DFT results

| compound | symmetry | system | method | remark | result |
|---|---|---|---|---|---|
| Ti$_{3}$Fe$_{2}$Ga (110) surface | P4/mmm | film 6.2 angstroms in thickness | r²SCAN | - | specific surface energy 2.22 J m-2 |
| Te2SeSO8 | Cm, No. 8 | - | PBEsol | - | strong-absorption edge at α = 10 × 10⁴ cm⁻¹ 3.102 eV; reflectivity R(λ = 589 nm) 17.53 %; optical constant n at 589 nm 2.441; k (589 nm) 0.000; optical constant n at 193 nm 1.873; k (193 nm) 1.186 |
| Ta$_{3}$Pt$_{4}$ (110) surface | I4/mmm | film 4.7 angstroms in thickness | r2SCAN+SOC | - | calculated VBM–CBM gap 0.00 eV |
| Au$_{6}$AgIn$_{3}$ | P2$_{1}$/m | - | r²SCAN | - | D(E) averaged from about 0.4 eV below to about 0.4 eV above E$_{F}$ 0.304 states/eV per atom |
| Hf$_{3}$TaS$_{2}$Te$_{3}$Se$_{3}$ | Pm | - | OFR2 | - | D(E) averaged from about 0.4 eV below to about 0.4 eV above E$_{F}$ 0.359 states/eV per atom |
| Sb$_{6}$S$_{2}$Se$_{2}$Te$_{5}$ | C2/m | isolated sheet, 2 monolayers | HISS | doubtful: this k-mesh is coarse for a metal | valence band maximum below the vacuum level 5.39 eV |
| Zr$_{4}$SnC$_{2}$As | P-6m2 | P dopant on an As site, 1/4 substitution | r²SCAN | - | a 3.431 angstrom; lattice constant c 13.53 angstrom; average of the 6 shortest interatomic distances from the doping site 2.704 angstrom; volume change per atom -0.472 % |
| MgGa2HfO6 | R3 | - | MACE-MPA-0 (machine-learned potential) | - | bulk modulus 159 GPa |